compound	symmetry	case	functional	remark	result	measured
ScFe₆Ge₄	R3̄m, No. 166	-	r2SCAN	-	linear strain along a (%) per 1% increase in volume 0.34; percentage lattice strain Δc/c at 1% volume dilatation 0.32	-
diniobium carbide	P3̄m1, No. 164	conduction electrons	HSE06+SOC	-	Seebeck coefficient (1e+18 cm⁻³ doping, 600 K) -47 uV/K; Seebeck coefficient (1e+19 cm⁻³ doping, 600 K) -47 uV/K; Seebeck coefficient (1e+20 cm⁻³ doping, 600 K) -47 uV/K; Seebeck coefficient (1e+21 cm⁻³ doping, 600 K) -42 uV/K	-
Ba₃Nb₆Si₄O₂₆	P6̄2m, No. 189	p-type carriers	r²SCAN+SOC	The holes are so heavy that they may hop rather than move in bands, which the calculation assumes	Seebeck coefficient (1e+18 cm⁻³ doping, 900 K) 823 uV/K; Seebeck coefficient (1e+19 cm⁻³ doping, 900 K) 624 uV/K; Seebeck coefficient (1e+20 cm⁻³ doping, 900 K) 426 uV/K; Seebeck coefficient (1e+21 cm⁻³ doping, 900 K) 222 uV/K	-
cristobalite silica	P4₁2₁2, No. 92	-	r2SCAN	-	mean LO phonon frequency ω_LO 104 meV	-
Bi4Ti3O12	Cc	electrons	r²SCAN+SOC	-	peak thermoelectric power factor per relaxation time at 300 K 3.3 ×10¹⁰ W/(m K² s); peak thermoelectric power factor per relaxation time at 600 K 8.9 ×10¹⁰ W/(m K² s); peak thermoelectric power factor per relaxation time at 900 K 15 ×10¹⁰ W/(m K² s)	-
Sr3GeO5	P4/ncc	-	r2SCAN	-	mean Sr on-site force constant 118 N/m; mean Ge on-site force constant 608 N/m; mean O on-site force constant 185 N/m	-
BaNbVO6	P3	-	r2SCAN	without LO-TO splitting	ω_max(Γ) 814 cm^-1	-
CsHoS2	R-3m	electrons	HSE06	-	peak thermoelectric power factor per relaxation time at 300 K 11 ×10¹⁰ W/(m K² s); peak thermoelectric power factor per relaxation time at 600 K 30 ×10¹⁰ W/(m K² s); peak thermoelectric power factor per relaxation time at 900 K 55 ×10¹⁰ W/(m K² s)	-
CaZr₂TeO₈	Cmmm, No. 65	-	r2SCAN	-	mean Ca on-site force constant 181 N/m; mean Zr on-site force constant 340 N/m; mean Te on-site force constant 699 N/m; mean O on-site force constant 218 N/m	-
Li₂MgSi	P4̄3m, No. 215	T/K = 300	r2SCAN	-	phonon frequency below which 50% of the heat is carried for a grain size of 100 nm 93 cm^-1; phonon frequency below which 90% of the heat is carried for a grain size of 100 nm 222 cm^-1	-
Mg₂ZnO₃	Cc, No. 9	-	r2SCAN	-	refractive index n for polarisation along θ = 67° from z, φ = 0° from x 1.790; refractive index for light polarized along the b axis 1.790; refractive index n for polarisation along θ = 23° from z, φ = 180° from x 1.798	-
BaBi₂SnS₆	R3, No. 146	-	r2SCAN	-	powder SHG coefficient 61.1 pm/V; largest nonlinear optical coefficient d with fundamental and second harmonic polarised in the same direction 81.3 pm/V; Miller's delta 0.102 pm/V	-
trigonal tellurium	-	p-type carriers	HSE06+SOC	-	maximum PF/τ at 300 K with a Seebeck coefficient of at least 100 μV/K in magnitude 14 ×10¹⁰ W/(m K² s)	-
tetragonal yttrium oxyfluoride	-	-	HSE06	-	electronic dielectric constant 3.06; refractive index 1.75; birefringence 0.109; below-bandgap Fresnel reflectance 0.074; electronic dipole polarizability 3.89 Å³ per formula unit	refractive index 1.682 (tetragonal, at 589 nm, least principal value)
ZnCrP₂O₇	P1̄, No. 2	-	r²SCAN+U	-	net magnetic moment μ 0.36 μB per atom	-
bismuth metasilicate	C2/c, No. 15	T/K = 300	r2SCAN	-	heat-carrier mean free path (median) 1.6 nm; median phonon group velocity (heat-carrying modes) 1.6 km/s; median heat-carrier lifetime 1.6 ps	-